| compound | space group | system | functional | result |
|---|---|---|---|---|
| SnSi5(11-20) surface | P3m1 | H-capped slab of thickness 4.0 Å | PBEsol | ionization energy 5.05 eV |
| CoAgAl4 | R-3m | Ga substituting for Co, 1 in 4 | LDA | density of states within about 0.4 eV of the Fermi level 0.440 states/eV per atom |
| titanium mononitride (TiN) | - | (001) slab, d_slab = 6.3 Å | PET-OMat-S (machine-learned potential) | surface energy 1.09 J/m2 |
| LiAg2Cd | P4/mmm | - | PET-MAD-S 1.6 (machine-learned potential) | lowest optical phonon at the zone centre (negative if imaginary) 88.77 cm⁻¹ |
| RbLiF2 | C2/c | (001) surface, 11.6 Å film | HSE06@PBE | ionization energy 7.82 eV |
| ordered Mg0.6Zn0.4S | I4/mmm | Vac_S (q = 0) defect (next to 5 Mg and 1 Zn), 50 atoms per supercell, pure elements as reference | PBEsol | defect formation energy 3.29 eV |
| In4As2PSb | P-42m | - | PET-MAD-S 1.6 (machine-learned potential) | bulk modulus 54 GPa |
| Cu2S | I41/amd | P substituting for S, under +0.75% of biaxial strain in the (001) plane, 1 in 8 | PBEsol | lattice constant a 6.906 Å; lattice constant c 3.706 Å; mean distance from the doped site to its 4 nearest neighbours 2.235 Å; change in volume per atom -0.472 % |